According to r2SCAN+U, CuCoScF$_{7}$ (P2$_{1}$/c) has a formation energy from the elements of -2.9 eV per atom.